Compound & Symmetry & Case & Functional & Computed energy gap [eV] & experiment \\
\hline
GeC & R-3m, rhombohedral & under biaxial strain of -0.5% in the (0001) plane & HSE06 hybrid DFT & 1.15 & - \\
NaBaYWO6 & F-43m & - & BLYP & 2.60 & - \\
Sr$_6$SSe$_3$Te$_2$ & C2/m, monoclinic & keeping the Ba$_6$SSe$_3$Te$_2$ lattice & HSE06 hybrid DFT & 2.86 & - \\
Zn$_3$Hg$_2$Mg$_2$Te$_7$ & R3m, rhombohedral & - & PBEsol0+SOC & 1.58 & - \\
GeSe & Cmc21 & - & SCAN+rVV10 & 0.00 & GeSe (orthorhombic distorted rocksalt, Pnma): band gap = 1.1 eV \\
SrGeNb$_2$O$_8$ & C2/m, monoclinic & - & DFT-LDA & 3.90 & - \\
La6Al2CO & Fm-3m & - & HSEsol & 0.00 & - \\
MgZrIrCo & F-43m & +1.5% biaxial strain in the (110) plane & HSE06 hybrid DFT & 0.00 & - \\
ZnCa$_4$Ba & P4/mmm, tetragonal & - & optB88-vdW & 0.00 & - \\
Co$_2$RuLa & C2/m, monoclinic & - & r2SCAN meta-GGA & 0.00 & - \\
YSbO$_4$ & I4$_1$/a, tetragonal & - & HISS & 5.78 & - \\
AuAgRb$_2$Te$_2$ & P-6m2, hexagonal & - & N12 & 0.00 & - \\